At the HSE06-D3(BJ)//r2SCAN+rVV10 with a CCSD(T) cluster correction level, the etch step (*O)2SiCl2 + HF(g) → (*O)SiCl2F + *OH (HF breaking the Si-O back bond) on α-quartz SiO2(0001) with 9.7 geminal silanols per nm² (1.44 nm² cell) (remark: not checked against measurements) shows a reactant adsorption energy (negative if bound) of -0.42 eV and a ΔE (separated reactants → product) of 0.15 eV.

According to RPBE//r2SCAN+rVV10, the reaction Si3H8(g) + H* → SiH3* + Si2H6(g) (exchange with a surface group; the molecule's Si atom gives one of its own H atoms to the leaving group, and takes the surface's) at a surface Si atom on Si(111)-H surface (1.15 nm² cell) (remark: not checked against measurements) has an adsorption energy before reaction (negative if bound) of 0.20 eV, a reaction energy from separated reactants to separated products of -0.03 eV, a reaction energy ΔE, separated reactants → adsorbed products (before desorption) of 0.14 eV and a product desorption energy of -0.17 eV.